{"compound": "ordered Si0.5Ge0.5O2", "space_group": "I-4m2", "method": "DFT (r2SCAN)", "enthalpy of formation [eV per atom]": -2.2}
{"compound": "TiAuIn", "space_group": "P63/mmc", "method": "PET-OMat-S (machine-learned potential)", "enthalpy of formation [eV per atom]": -0.3}
{"compound": "scandium gold silicide ScAuSi", "space_group": "F-43m", "method": "hybrid DFT (HSE06)", "remark": "doubtful: it includes the strain energy of another functional's geometry", "enthalpy of formation [eV per atom]": -0.7}
{"compound": "Ta4P4Te3Se", "space_group": "C2", "method": "DFT (PBEsol)", "remark": "doubtful: it relaxed to a cell whose proportions differ from the given one's by over 8%", "enthalpy of formation [eV per atom]": -0.6}
{"compound": "Li2SiSeS2", "space_group": "Cc", "method": "DFT (r2SCAN)", "enthalpy of formation [eV per atom]": -1.2}
{"compound": "Ga4N2PSb", "space_group": "Cm", "method": "DFT-LDA", "remark": "doubtful: it includes the strain energy of another functional's geometry", "enthalpy of formation [eV per atom]": -0.1}
{"compound": "CH2P4", "space_group": "P1", "method": "DFT-LDA", "remark": "doubtful: it includes the strain energy of another functional's geometry", "enthalpy of formation [eV per atom]": 0.3}
{"compound": "KHI2", "space_group": "C2/c", "method": "MACE-MPA-0 (machine-learned potential)", "remark": "doubtful: it relaxed to a cell whose proportions differ from the given one's by over 8%", "enthalpy of formation [eV per atom]": -0.9}